{"compound": "the transition state of the gas-phase protolysis GeCl4 + (CH3)2NNH2 → GeCl3NHN(CH3)2 + HCl", "system": "singlet path", "method": "ωB97X-D3(BJ)", "Ge-Cl distance (breaking bond) [Å]": 3.02, "Ge-Cl Mayer bond order (breaking bond)": 0.28, "H-N distance (breaking bond) [Å]": 1.13, "H-N Mayer bond order (breaking bond)": 0.66, "Ge-N distance (forming bond) [Å]": 1.92, "Ge-N Mayer bond order (forming bond)": 0.83}
{"compound": "activated complex in the gas-phase protolytic reaction between GeCl4 and CH3C(O)OH that yields GeCl3OC(CH3)(O) and HCl", "system": "singlet-state reaction", "method": "ωB97X-D3(BJ)", "Ge-Cl distance (breaking bond) [Å]": 2.70, "Ge-Cl Mayer bond order (breaking bond)": 0.42, "H-O distance (breaking bond) [Å]": 1.24, "H-O Mayer bond order (breaking bond)": 0.40, "Ge-O distance (forming bond) [Å]": 1.84, "Ge-O Mayer bond order (forming bond)": 0.77}